Simulation summary

When a sheet of HPbOI is calculated with HSE06, the ionization energy is 6.31 eV.

When a (001)-oriented surface of AgCu₄ in C2/m, monoclinic (film thickness 4.1 Å) is calculated with r²SCAN, the calculated energy gap is 0.00 eV.

We ran r²SCAN on BaAgI3 in C2/m and found that its calculated largest E_g near the Fermi energy is 3.198 eV and its calculated energy of the lowest unoccupied state relative to the highest occupied state is 3.198 eV.

We ran BLYP on a (11-20)-oriented surface of W₂RuIr₄Cu in P3m1, trigonal (film thickness 6.8 Å) and found that its vacuum work function is 3.82 eV.

We ran r²SCAN+rVV10 on Zn substituting for Bi in skippenite (Bi2Se2Te) in R-3m (1 in 14) and found that its ΔE_sub is 0.44 eV.

When the Al_Zn defect (site 1 of 3) in Mg₂Zn₅O₇ in C2/m, monoclinic (substituted fraction x = 1/15) is calculated with LDA, the calculated largest E_g near the Fermi energy is 1.569 eV and the calculated energy of the lowest unoccupied state relative to the highest occupied state is 0.000 eV.

We ran r²SCAN on the (101) surface of ZrV2Ga4 in I4/mmm (4.0 Å film) and found that its DOS near E_F (about ±0.2 eV) is 0.943 states/eV per atom.

We ran HISS on a (101)-oriented surface of Pd₂Al in I4/mmm, tetragonal (film thickness 14.1 Å) (remark: doubtful: it includes the strain energy of another functional's geometry) and found that its surface energy per unit area is 1.80 J/m2.

We ran r²SCAN on the Ni_Co defect in Cr₂Rh₉Co in P4/mmm, tetragonal (substituted fraction x = 1/4) (remark: doubtful) and found that its lattice constant a is 3.767 Å, its c-axis lattice parameter is 11.32 Å, its average distance from the dopant site to its 12 nearest neighbors is 2.658 Å and its ΔV/V (per-atom volumes) is -0.003 %.

We ran HSE06 on a (100)-oriented surface of CaCoNiSi₂ in I-4m2, tetragonal (film thickness 5.8 Å) (remark: doubtful: it includes the strain energy of another functional's geometry) and found that its surface energy per unit area is 1.59 J/m2.

We ran PBEsol on Tl substituting for In (2-fold site) in In2SnBi2 in C2/m (1 in 12) and found that its ΔE_sub is -0.02 eV.

We ran r²SCAN on the neutral Vac_F defect in Rb₂NaRuF₆ in Fm-3m, cubic (30-atom cell, chemical potentials of the pure elements) and found that its E_form is 5.12 eV.

We ran PET-OMat-S (machine-learned potential) on a (100)-oriented surface of Y₂Ag₂Sn in P4/mbm, tetragonal (film thickness 7.6 Å) and found that its surface energy per unit area is 0.84 J/m2.

When the neutral Cᵢ defect in TiNb₂WAl₁₂ in Cmm2, orthorhombic (48-atom cell, chemical potentials of the pure elements) is calculated with LAK (remark: doubtful: it includes the strain energy of another functional's geometry), the E_form is 1.77 eV.

We ran r²SCAN on SrIrNiZn in R3m and found that its lattice constant a is 4.232 Å and its c-axis lattice parameter is 15.65 Å.

We ran HSE06 on a (010)-oriented surface of ScBiSe₃ in P2₁/m, monoclinic (film thickness 5.9 Å) and found that its average distance from each atom to its closest neighbor is 2.602 Å, its slab thickness d between the centres of the outermost atoms is 4.547 Å and its shortest interatomic distance is 2.505 Å.

When the neutral Hᵢ defect in ScHf₃Ir₁₂ in P4/mmm, tetragonal (32-site supercell) is calculated with PBEsol, the DOS near E_F (about ±0.4 eV) is 0.762 states/eV per atom.

When the Cd_Ni defect in Ni₂In₃ in P-3m1, trigonal (substituted fraction x = 1/12) is calculated with r²SCAN, the ΔE_sub is 1.16 eV.

When the Pb_In defect (site 2 of 2) in Ti₁₂AgIn₃ in P4/mmm, tetragonal (substituted fraction x = 1/6) is calculated with r²SCAN+SOC, the DOS near E_F (about ±0.4 eV) is 1.262 states/eV per atom.

When the (100) surface of RbSnCl3 in P21/m (10.9 Å film) is calculated with LDA, the conduction band minimum below the vacuum level is 3.04 eV.

We ran HISS on a free-standing 2D crystal of YZnPS and found that its conduction band minimum below the vacuum level is 4.81 eV.

We ran r²SCAN+rVV10 on Cu substituting for Ag (site 2 of 4) in Ag4HgGe2S7 in Cc (1 in 8) and found that its ΔE_sub is -0.32 eV.

We ran HISS on In5Al in Fmmm and found that its DOS near E_F (about ±0.4 eV) is 0.399 states/eV per atom.

We ran GW (G0W0@r²SCAN) on the neutral Vac_Pd defect in Na₂PdH₄ in I4/mmm, tetragonal (28-site supercell) and found that its calculated largest E_g near the Fermi energy is 3.819 eV and its calculated energy of the lowest unoccupied state relative to the highest occupied state is 3.819 eV.

We ran PBEsol on RhCu in I41/amd and found that its DOS near E_F (about ±0.4 eV) is 1.188 states/eV per atom.

We ran r²SCAN on a (010)-oriented surface of Pd₃Sb₂ in Ibam, orthorhombic (film thickness 5.4 Å) (remark: doubtful) and found that its DOS near E_F (about ±0.2 eV) is 0.659 states/eV per atom.

We ran LDA on Hf6Te7Se5 in Pm and found that its calculated energy gap is 0.00 eV.

When the neutral Si_Ni defect (next to 1 Si and 7 V) in V₃CoNi₂Si₃ in P3m1, trigonal (36-atom cell, chemical potentials of the pure elements) is calculated with LDA (remark: doubtful: it includes the strain energy of another functional's geometry), the E_form is -1.33 eV.

We ran MS-B86bl on PdAu in C2/m, monoclinic and found that its DOS near E_F (about ±0.4 eV) is 0.994 states/eV per atom.

We ran PBEsol on a (001)-oriented surface of MgNi₄As₂ in P4₂/mnm, tetragonal (film thickness 7.3 Å) and found that its surface energy per unit area is 1.63 J/m2.

We ran HSE06 on Cd₂SeS in P3m1, trigonal and found that its calculated energy gap is 1.73 eV.

We ran r²SCAN on the Li_Ti defect in A15 Ti₃Ir (substituted fraction x = 1/24) and found that its DOS near E_F (about ±0.4 eV) is 1.202 states/eV per atom.